| Compound | Method | Result |
|---|---|---|
| 1L-LaOBr/1L-In2Se3-tet | HSE06 with r2SCAN's spin-orbit shift | calculated lower sheet's gap 1.50 eV; calculated upper sheet's gap 5.54 eV |
| P2/c MgWO4(110) covered by R-3m BaTiF6(01-12) | r2SCAN+rVV10 | work of separation 1.27 J/m²; shortest distance across 2.02 Å; interface dipole -1.33 eV |